Computed values

With DFT (PBEsol), we obtain for Zn₅S₃SeTe in No. 44 (remark: doubtful) a hole effective mass (harmonic mean over directions) of 0.469 m_e. With DFT (r2SCAN), we obtain for ordered Ba₀.₅Sr₀.₅O in No. 123 a hole effective mass (harmonic mean over directions) of 0.910 m_e. Calculations on MgZnCd2O4 in Amm2 with DFT (PBE) yield a hole effective mass (harmonic mean over directions) of 0.305 m_e. With GLLB-SC, we obtain for Cd₂AsPSe₆ in No. 146 a hole effective mass (harmonic mean over directions) of 0.921 m_e. With DFT (r2SCAN), we obtain for Mg₃Hg₂S₂Te₃ in No. 8 a hole effective mass (harmonic mean over directions) of 0.520 m_e. Calculations on Sc2In2AlGa3O12 in R3 with DFT (PBE) yield a hole effective mass (harmonic mean over directions) of 4.856 m_e and an E_mix (ref. ScInAl₂O₆ and ScInGa₂O₆, both R3) of 4.974 meV/atom. Calculations on ordered RuGe₀.₅Si₀.₅ in No. 4 with DFT (r2SCAN) (remark: doubtful: the gap is so narrow that the bands may be inverted) yield a hole effective mass (harmonic mean over directions) of 1.282 m_e. With PBE+D3(BJ), we obtain for Cs₂Pb₂BrCl₅ in No. 139 a hole effective mass (harmonic mean over directions) of 0.190 m_e and a Γ-point frequency of the computational cell's topmost phonon branch of 254.5 cm-1.